{"compound": "vacancy-ordered double perovskite rubidium hexachloropalladate", "system": "at 300 K", "method": "r2SCAN+rVV10", "cubic anharmonic force as a percentage of the harmonic force at classical thermal displacements": 20, "4ph percentage of the scattering rate of heat-carrying modes": 25, "coherences' conductivity κC as a percentage of total lattice thermal conductivity": 12}
{"compound": "RhAsSe", "space_group": "P213, cubic", "method": "r2SCAN", "phonon cutoff frequency [cm⁻¹]": 290, "highest zone-center longitudinal optical phonon frequency [cm⁻¹]": 290, "mean vibrational frequency [cm⁻¹]": 203, "Debye temp. (from avg. phonon frequency) [K]": 389, "widest gap in the phonon density of states [cm⁻¹]": 0, "vibrational zero-point energy [meV per atom]": 37.7}
{"compound": "Ca3Ir4Ge4 (calcium iridium germanide)", "space_group": "I-43m, cubic", "method": "r2SCAN", "averaged Ca self-IFC [N/m]": 61, "averaged Ir self-IFC [N/m]": 212, "averaged Ge self-IFC [N/m]": 187}
{"compound": "CuNi2IrO6", "space_group": "R3", "system": "at 600 K", "method": "r2SCAN+U", "cubic anharmonic force as a percentage of the harmonic force at classical thermal displacements": 23, "4ph percentage of the scattering rate of heat-carrying modes": 11, "coherences' conductivity κC as a percentage of total lattice thermal conductivity": 9}
{"compound": "ordered SnSe0.75S0.25", "space_group": "Pm, monoclinic", "method": "r2SCAN and r2SCAN+rVV10", "static εr": 30}
{"compound": "WAl5", "space_group": "P6322", "method": "r2SCAN", "vibrational Helmholtz free energy at 50 K [meV per atom]": 48, "vibrational Helmholtz free energy at 100 K [meV per atom]": 47, "vibrational Helmholtz free energy at 200 K [meV per atom]": 36, "vibrational Helmholtz free energy at 298 K [meV per atom]": 17, "vibrational Helmholtz free energy at 600 K [meV per atom]": -83, "vibrational Helmholtz free energy at 1000 K [meV per atom]": -273}
{"compound": "ScRhF6", "space_group": "R-3", "system": "holes", "method": "r2SCAN with spin–orbit coupling", "remark": "The holes are so heavy that they may hop rather than move in bands, which the calculation assumes", "300 K Seebeck coefficient when doped to 1e+18 carriers per cubic centimeter [uV/K]": 823, "300 K Seebeck coefficient when doped to 1e+19 carriers per cubic centimeter [uV/K]": 625, "300 K Seebeck coefficient when doped to 1e+20 carriers per cubic centimeter [uV/K]": 427, "300 K Seebeck coefficient when doped to 1e+21 carriers per cubic centimeter [uV/K]": 235}
{"compound": "LaAg3P2S8", "space_group": "C2/c, monoclinic", "method": "r2SCAN", "single-axis rms displacement u_rms (Ag, 0 K) [angstrom]": 0.053, "single-axis rms displacement u_rms (La, 0 K) [angstrom]": 0.040, "single-axis rms displacement u_rms (P, 0 K) [angstrom]": 0.049, "single-axis rms displacement u_rms (S, 0 K) [angstrom]": 0.058}